DFT results

At the LDA level, ScSb3Se4TeS [Pm] (remark: doubtful: it includes the strain energy of another functional's geometry) shows an alloy formation enthalpy from the Pm parent compounds ScSb₃Se₄Te₂ and ScSb₃Se₄S₂ of 1.211 meV atom⁻¹.